DFT results

AFQMC on the volume (with the RPA's size correction and r²SCAN's curve) run on LiCaAs (space group #62) finished: V_AFQMC = 20.54 Å³ per atom, auxiliary-field QMC bulk modulus B = 40 GPa